Crystal, Space group, System, Functional, Remark, Result, expt.
WGa2, Cmcm, -, r²SCAN, -, bulk modulus 179 GPa, -
C12As4N12BrF31, P1, -, HSE06+D3, -, calculated band gap 4.93 eV, -
Na2SrTeI2, "P4/nmm, #129", (001) facet, "band alignment (HSE06, as a correction to r2SCAN+rVV10)", -, limiting barrier from InP by HSE06 -0.50 eV; barrier for holes from InP by HSE06 at the most stable face -0.50 eV; barrier for electrons from InP by HSE06 at the most stable face 1.89 eV, -
Pb3Ir3O11, "Pn-3, #201", neutral vacant O site, r²SCAN, -, change of the net moment by a vacancy 0.02 μB, -
zinc-blende boron monophosphide, "F-43m, #216", -, r²SCAN, -, formation energy -0.48 eV/atom, "formation enthalpy = -27.6 kcal/mol (cubic, 298 K)"
NaMgPt6Ag2B2, "P6/mmm, #191", -, r²SCAN, -, volume 16.3 Å³/atom, -
LiAcMgN2, "P2/m, #10", -, r²SCAN, -, formation energy -0.89 eV/atom, -
RhPt3Sb4, "P-3m1, #164", -, r²SCAN, -, density 11.96 g/cm³; energy above competing phases 9 meV/atom; cohesive energy 4.54 eV/atom; states at Fermi level 0.43 per eV per atom, -
anti-K2NiF4-type Ca4Bi2O, -, -, HSE06 with spin-orbit coupling, -, excess of the least direct gap over the band gap by HSE06 with spin-orbit coupling 0.33 eV; narrowing of HSE06's band gap by spin-orbit coupling 0.56 eV, -
Rb2BeSiO4, "P63mc, #186", Al at the Be position, a hydrogen-like model (on r2SCAN's band mass), a hydrogen-like estimate, "defect's donor level by HSE06, below the conduction-band bottom 0.14 eV; defect's deepest level by HSE06, from the nearer band edge 0.14 eV", -
La2Pd2Pb, "P4/mbm, #127", -, r²SCAN, -, magnetic moment 0.00 μB/atom, -
Be3NbN3, "P-6m2, #187", -, r²SCAN, -, volume 7.9 Å³/atom, -
ordered CuGa0.5Al0.5O2, "Pc, #7", -, HSE, -, calculated least direct gap 1.47 eV; density 5.19 g/cm³; energy above competing phases 145 meV/atom, -
Ti16WRu15, Fm-3m, -, r²SCAN, -, shear modulus 114 GPa; Young's modulus 293 GPa, -
inverse spinel dicadmium stannate, "Imma, #74", -, r²SCAN, -, magnetic moment 0.00 μB/atom, -
Co7GeF16, "Pm, #6", -, r2SCAN+U, -, formation energy -2.30 eV/atom, -
Ca2LuTaO6, Pc, -, "r2SCAN, of the electrons alone, at long wavelengths", -, birefringence 0.051; refractive index 1.993, -
LiTlBaMgCrO4(PO4)2, "P-3, #147", -, r2SCAN+rVV10, -, formation energy -2.37 eV/atom, -
BiAlTeO6, Pna21, -, HSE, -, calculated least direct gap 4.58 eV, -
HgMo2O7, Cmc21, -, r2SCAN+D4, -, formation energy -1.67 eV/atom, -
Ba3Ag2O5, "Pbca, #61", -, r²SCAN, -, shear modulus 36 GPa; Young's modulus 93 GPa, -
BiTe2, "P-3m1, #164", (11-20) facet, rev-vdW-DF2, -, surface energy 0.35 J/m2, -
tantalum orthoborate, "I41/amd, #141", H in an interstitial position, r²SCAN, -, volume that one added H atom takes up 4.9 Å³, -
ScMo3N6, "P6322, #182", (11-24) facet, r²SCAN, -, work function 5.44 eV, -